## the gas-phase dissociation CoFCl(tmeda) → CoFCl + tmeda, tmeda: tetramethylethylenediamine
B2GP-PLYP-D3(BJ)//ωB97X-D3(BJ) results
remark: not checked against measurements
bond dissociation energy D_0: 2.41 eV

## amorphous phase of In-Ga-Zn-O with 1:3:2 cation stoichiometry, O atom (bonded to 2 Ga and 1 Zn; 2.77 Å from the defect) at interstitial H (charge +1; as a hydroxyl; nearest metals Ga at 2.4 Å, In at 2.6 Å, Ga at 2.7 Å, Zn at 2.9 Å and Ga at 3.2 Å)
r²SCAN results
remark: not checked against measurements; a learned potential made the glass; without the cell's charged background, about 0.2 eV higher per unit of positive charge; with the core hole its sign may differ
O 1s binding energy shift without final-state effects, relative to the O average in the defect-free film: 0.55 eV
initial-state oxygen 1s core-electron binding energy minus that of the same atom without the defect: 0.07 eV